Calculated properties

TASK predicts that ordered Al0.5In1.5S3 (Cm) has an electron effective mass of 0.44 electron masses. r²SCAN predicts that In2Au4AsBi (Fmmm) (in the In2Au4SbBi lattice) (remark: doubtful) has a density of states within about 0.2 eV of the Fermi level of 0.466 states/eV per atom. PET-OMat-S (machine-learned potential) predicts that InSbSnS (R3m) has a formation energy of -0.19 eV per atom. GGA-PBEsol gives ordered Cs0.5K0.5LiTe (P4mm) a lattice constant a of 4.878 Å, a lattice constant c of 8.109 Å, a density of 3.795 g/cm³ and a mean distance to the nearest neighbour of 3.098 Å.